Calculations on substitutional carbon complexed with substitutional zinc in silicon-I (charge -1, Cs but nearly C3v symmetry, local vibrational mode: the highest of 3) with r²SCAN yield a harmonic wavenumber of 670 cm-1, a harmonic wavenumber (64-site cell, one k-point) of 639 cm-1, a harmonic wavenumber (¹³C in place of ¹²C at the defect's C) of 648 cm-1 and a harmonic wavenumber (³⁰Si in place of ²⁸Si at a Si 1.94 Å from the defect's C) of 667 cm-1. With r²SCAN, we obtain for an O atom (bonded to 3 In; 3.42 Å from the defect) at an O vacancy (charge 0; the missing O was bonded to 2 In and 1 Ga; nearest metals In at 1.7 Å, In at 1.8 Å, Ga at 2.2 Å, Ga at 2.9 Å and In at 3.4 Å) in InGaZnO4 (amorphous, low density, 5.24 g/cm³) (remark: such values missed their lab check; a learned potential made the glass) a quadrupole coupling C_Q of ¹⁷O of 5.68 MHz and a field-gradient asymmetry η of 0.74. Calculations on the reaction [C4H9S]* + MoO2Cl2 → Cl* + [C4H9S]MoO2Cl at a full inhibitor layer of butanethiol (bound by BuSH → C4H9S* + ½ H2; 6.1 per nm²) on bare Cu(111) surface (1.48 nm² slab cell, gas phase at 10 Pa) with transition-state theory on rev-vdW-DF2//r2SCAN+rVV10 (remark: not checked against measurements; a lower path may exist; from a constrained structure, not a true saddle; with estimated vibrations) yield a Arrhenius activation energy of the reaction from the adsorbed state (400 °C) of 2.28 eV, a log10 of the rate constant of the reaction from the adsorbed state in s⁻¹ (400 °C) of -4.9 and a log10 of the reaction probability per collision (400 °C) of -18.6. With r²SCAN, we obtain for AlN (wurtzite), Mg content 8.33% and Si content 8.33% of cation sites ((0001) film, equibiaxial strain +2%, one SQS realization, cell contents Al40Mg4Si4N48) (remark: the same calculation in r2SCAN+rVV10 missed its lab check) an electromechanical coupling kt² of 11.4 %.